DFT results

- Mg₄STe₃ in Pmm2, #25, As dopant on a S site (AsS), 1 of 4 replaced: MACE-MPA-0 (machine-learned potential) ΔE_sub 1.9 eV
- Au₉CuIn₂ in P4/mmm, #123, Hg dopant on an Au site (HgAu) (site 3 of 4), 1 of 18 replaced: rMS-RPBEl density of states within about 0.4 eV of the Fermi energy 0.322 states/eV per atom